Simulation summary

Crystal	Symmetry	Case	Theory	Remark	Result
Ta2LiNaS4	P-3m1	Ta_Na[0] center, supercell size: 72 atoms	DFT-LDA	-	theoretical energy separation between the highest filled and lowest empty states 0.174 eV
CdHgSSe	Pm	Zn substituting for Cd (site 1 of 2), 1 in 8	DFT (PBEsol)	-	theoretical energy separation between the highest filled and lowest empty states 0.000 eV
Mo2WSe2Te4	P3m1	P_Te center (site 2 of 4), substituted fraction x = 1/28	HISS	-	theoretical energy separation between the highest filled and lowest empty states 0.576 eV; net spin magnetic moment per cell 1 Bohr magnetons; highest spin magnetic moment among all atomic sites 0.636 Bohr magnetons
hexagonal GaYO3	P6_3cm	Au_Ga center, substituted fraction x = 1/6	DFT (PBEsol)	-	theoretical energy separation between the highest filled and lowest empty states 1.222 eV
Ga4NP3	Pmm2	Ge_P center (site 1 of 2), substituted fraction x = 1/12	HSE06 hybrid DFT	-	theoretical energy separation between the highest filled and lowest empty states 0.000 eV
CrLi2NaO4	I-42m	-	r2SCAN0	-	theoretical energy separation between the highest filled and lowest empty states 3.298 eV; highest spin magnetic moment among all atomic sites 0.902 Bohr magnetons
ZnCd4STe4	R3m	Sb_Te center (site 1 of 4), substituted fraction x = 1/16	DFT (PBEsol)	doubtful: the moment doesn't fit the electron count, so bands are partly filled on this k-mesh	theoretical energy separation between the highest filled and lowest empty states 0.000 eV
In8P5Sb3	Cm	V_In[0] center (site 2 of 8), supercell size: 32 atoms	r2SCAN meta-GGA	-	theoretical energy separation between the highest filled and lowest empty states 0.000 eV
AlGa2In3GeSb5	C2	closely spaced dopants	SCAN+rVV10	-	theoretical energy separation between the highest filled and lowest empty states 0.000 eV
stannite SnHgCu2Se4	-	Pd_Sn center, substituted fraction x = 1/5	HSE06 hybrid DFT	doubtful: a missing or small moment may come from starting with too little spin, or none	theoretical energy separation between the highest filled and lowest empty states 0.000 eV
In2AgTe3I	P1	V_In[0] center (next to 4 Te), supercell size: 28 atoms	HSE06 hybrid DFT	doubtful: a missing or small moment may come from starting with too little spin, or none	theoretical energy separation between the highest filled and lowest empty states 0.000 eV
alpha-Ge3N4	-	Na_Ge center (site 2 of 2), substituted fraction x = 1/12	r2SCAN meta-GGA	-	theoretical energy separation between the highest filled and lowest empty states 0.225 eV
In7P5Sb2	R3m	-	DFT (PBEsol)	doubtful: it relaxed to a cell whose proportions differ from the given one's by over 8%	theoretical energy separation between the highest filled and lowest empty states 0.000 eV
Sn5Ge4Si7	Pm	Al_Ge center (site 2 of 4), Al doping level: 12.5%	r2SCAN meta-GGA	-	theoretical energy separation between the highest filled and lowest empty states 0.000 eV
epsilon-InSe	-	Re_In center (site 1 of 2), Re doping level: 25%	DD-r2SCANH	doubtful: the moment doesn't fit the electron count, so bands are partly filled on this k-mesh	theoretical energy separation between the highest filled and lowest empty states 0.000 eV; net spin magnetic moment per cell 0.875 Bohr magnetons; highest spin magnetic moment among all atomic sites 0.636 Bohr magnetons
chalcopyrite ZnGeP2	-	Cr_Zn center, substituted fraction x = 1/8	DFT (PBEsol)	-	theoretical energy separation between the highest filled and lowest empty states 0.000 eV
Li2Sb	P31c	Cd_Li center (13-fold site), substituted fraction x = 1/36	DFT (PBEsol)	-	theoretical energy separation between the highest filled and lowest empty states 0.000 eV
Ga2Cu2S3Te	C2	As_S center (site 1 of 2), substituted fraction x = 1/12	HSE06 hybrid DFT	-	theoretical energy separation between the highest filled and lowest empty states 0.000 eV; highest spin magnetic moment among all atomic sites 0.221 Bohr magnetons
CrLiRbO4	P6_3	Hg_Li center, substituted fraction x = 1/6	evGW@r2SCAN	-	theoretical energy separation between the highest filled and lowest empty states 3.031 eV
Al3In4PAs6	R3m	Hg_In center (site 1 of 4), substituted fraction x = 1/12	HSE06 hybrid DFT	-	theoretical energy separation between the highest filled and lowest empty states 0.000 eV
Zn2Hg2Se3Te	P-4m2	-	vdW-DF2	-	theoretical energy separation between the highest filled and lowest empty states 0.000 eV
AlGa7P2As6	R3m	Si_Ga center (site 6 of 7), substituted fraction x = 1/21	r2SCAN meta-GGA	-	theoretical energy separation between the highest filled and lowest empty states 0.000 eV
Ta3N5	Cmcm	Re_Ta center (site 2 of 2), substituted fraction x = 1/18	HSE06 hybrid DFT	-	theoretical energy separation between the highest filled and lowest empty states 1.098 eV; net spin magnetic moment per cell 2 Bohr magnetons; highest spin magnetic moment among all atomic sites 0.972 Bohr magnetons
Cs2RhF4Cl2	I4/mmm	neutral Cl vacancy, 36-atom cell	HISS	-	theoretical energy separation between the highest filled and lowest empty states 1.853 eV; net spin magnetic moment per cell 3 Bohr magnetons; highest spin magnetic moment among all atomic sites 0.751 Bohr magnetons